Computed values

DFT (LDA) run on willemite-II Si3N4 (I-43d) finished: lowest optical phonon at the zone centre (negative if imaginary) = 276.9 cm⁻¹
rev-vdW-DF2 run on hexagonal RuAsBr (P-6m2) finished: density of states within about 0.2 eV of the Fermi level = 0.727 states/eV per atom, spin polarisation near the Fermi level = 4.46 %, largest spin moment on one atom = 2.469 μB
DFT-r2SCAN run on monoclinic ThCN (C2/m), under biaxial strain of +1% in the (100) plane finished: energy relative to the unstrained cell = 1.744 meV/atom, mean in-plane stress, positive in tension = 1.096 GPa
DFT-PBEsol run on monoclinic YSc6InN8 (C2/m), under biaxial strain of +3% in the (001) plane finished: lattice constant a = 10.49 Å, lattice constant b = 4.699 Å, lattice constant c = 8.974 Å, density = 4.937 g/cm³, mean distance to the nearest neighbour = 2.228 Å, shortest distance from Y to its first shell of neighbours = 2.274 Å
PBE+D3 run on CuAu-ordered In0.5Ga0.5Sb (P-4m2) finished: volume = 32.2 Å³ per atom
MACE-MPA-0 (machine-learned potential) run on cubic KBiSn2O6 (Fm-3m) finished: volume = 13.5 Å³ per atom
r2SCAN+D3(BJ) run on monoclinic ordered W0.5Mo0.5STe (Cm), under biaxial strain of +1.5% in the (100) plane finished: hole mass (harmonic mean over directions) = 1.120 m_e, energy relative to the unstrained cell = 5.587 meV/atom, mean in-plane stress, positive in tension = 2.729 GPa
DFT-PBE run on B2 IrGa, lattice parameters set to IrAl values (remark: doubtful: differences from other cells or methods may come from unequal k-meshes, smearings or other settings) finished: shear modulus (Hill average) = 64.50 GPa, Young's modulus (Hill average) = 179.1 GPa, elastic constant C11 = 334.0 GPa, elastic constant C12 = 233.9 GPa, elastic constant C44 = 76.46 GPa, Poisson's ratio (Hill average) = 0.388